According to LAK on r2SCAN geometries, an O atom (bonded to 1 Ga and 2 Zn at 1.85 to 1.95 Å) in low-density a-InGaZnO₄ model with ρ = 4.75 g·cm⁻³ (quenched structure 8, no defects) (remark: such values missed their lab check; a learned potential made the glass) has a quadrupole coupling C_Q of ¹⁷O of 4.40 MHz.